Simulation summary

Pt3S2Se2Te2 in P3m1 by optB88-vdW -> DOS within ~0.4 eV of EF 0.284 states/eV per atom
hexagonal Cu3P, antimony dopant on a phosphorus site, 1 in 6 by TASK -> DOS within ~0.4 eV of EF 0.127 states/eV per atom
Ti8C4N in R-3m by r²SCAN -> DOS within ~0.4 eV of EF 0.440 states/eV per atom
Zr2Si2TeSe in P4mm by r2SCAN+rVV10 (remark: doubtful) -> DOS within ~0.4 eV of EF 0.164 states/eV per atom
NbSe2 in P63/mmc, N substituting for Se (site 1 of 2), 12.5% N by LDA -> DOS within ~0.4 eV of EF 0.501 states/eV per atom
Ni2Cu3Al3 in P-62m by r2SCAN+rVV10 -> DOS within ~0.4 eV of EF 0.291 states/eV per atom
TiCu3Al2 in P6_3/mmc by vdW-DF3-opt1 -> DOS within ~0.4 eV of EF 0.475 states/eV per atom
USbTe in P4/nmm, hafnium dopant on a uranium site, 1 in 8 by GGA-PBEsol -> DOS within ~0.4 eV of EF 1.943 states/eV per atom, spin polarization near the Fermi level 84.92 %, total magnetization of the cell 18.21 Bohr magnetons, largest atomic spin magnetic moment 2.381 Bohr magnetons
HfNb7C6Si2 in P3m1 by HISS -> DOS within ~0.4 eV of EF 0.310 states/eV per atom
Zr2Si in I4/mcm by HSE -> DOS within ~0.4 eV of EF 0.383 states/eV per atom
NbV2C in Cmcm by HSE -> DOS within ~0.4 eV of EF 0.331 states/eV per atom
cubic TiAl3 by rMS-RPBEl -> DOS within ~0.4 eV of EF 0.543 states/eV per atom